Computed values

Mo (110), bare, thiophene adsorbed, lateral cell area: 1.12 nm²; r2SCAN+rVV10; nearest-neighbour distance from the molecule's C to surface Mo 2.15 angstrom; nearest-neighbour distance from the molecule's S to surface Mo 2.46 angstrom; percentage elongation of the most stretched C-S bond of the adsorbate 9 %; sum of the Bader net atomic charges over the adsorbed molecule -1.05 e